DFT results

Au on Ga's site in zinc-blende GaAs (F-43m) (charge +1, spin 3/2, about C3v symmetry, nucleus: As with 4 Ga at 2.45 to 2.46 Å, 6.21 Å from the atom with the most spin, mean of 3 alike) was studied in r²SCAN on HSE06 geometries (remark: the ground state is unsure; the isotropic part lacks core polarization; in a test radical the isotropic part was over 25% off the all-electron value), where its isotropic part of the ⁷⁵As hyperfine interaction equals 13.1 MHz and its axial component T of the As-75 hyperfine tensor (A∥ = a_iso + 2T) equals 4.54 MHz.